Simulation summary

1. A-type lanthanum(III) oxide, Y-Y pair (Y$_\text{La}$–Y$_\text{La}$): r2SCAN lowest calculated energy vs. the NN pair (charge 0, separation 5.45 Å) 0.03 eV, lowest calculated energy vs. the NN pair (charge 0, separation 5.51 Å) 0.05 eV
2. barium borophosphate in P3$_{2}$21, trigonal, O self-interstitial: r2SCAN with HSE06 band edges (0/+) level relative to the valence band maximum 0.67 eV, donor ionization energy (0/+) 6.86 eV, (2-/0) level relative to the valence band maximum 2.99 eV, (2-/0) level's depth below the conduction band minimum 4.54 eV
3. ScSiSe$_{3}$ in R-3, rhombohedral, (0001) slab, top layer 3 Se, then Si: r2SCAN+rVV10 cleavage energy per unit area 18.0 meV/Å², scalar surface stress ½ Tr f (positive if tensile) 0.0 N/m
4. ordered CdTe$_{0.75}$S$_{0.25}$ in Pmm2, orthorhombic, F at the Te position, site 1c at 0.5 0 0.27: HSE06 (0/+) level relative to the valence band maximum 1.34 eV, donor ionization energy (0/+) 0.01 eV
5. LaAsS$_{3}$ in Pna2$_{1}$, orthorhombic, (010) slab, top layer S, then 2 S: r2SCAN unoccupied surface-state depth (E$_{c}$ − E$_{ss}$) 0.96 eV, scalar surface stress ½ Tr f (positive if tensile) 1.0 N/m
6. SrMgP$_{3}$O$_{2}$N$_{5}$ in P2$_{1}$/c, monoclinic, Li at the Sr position, in the growth that favours it most: r2SCAN with HSE06 band edges (remark: further charges may be stable) formation energy (charge 0, Fermi level at VBM) 2.51 eV, formation energy (charge -1, Fermi level at VBM) 3.56 eV
7. Zn$_{3}$BeTe$_{4}$ in I-42m, tetragonal, F at the Te position: r2SCAN+rVV10 with HSE06 band edges (-/+) level relative to the valence band maximum 1.26 eV, (-/+) level's depth below the conduction band minimum 1.53 eV, (2-/-) level relative to the valence band maximum 1.99 eV, (2-/-) level's depth below the conduction band minimum 0.79 eV, (3-/2-) level relative to the valence band maximum 2.55 eV, (3-/2-) level's depth below the conduction band minimum 0.24 eV
8. Mg0.367Zn0.633SiAs2 in I-42d, random alloy: r2SCAN average Mg–As bond length 2.57 Å, average Zn–As bond length 2.47 Å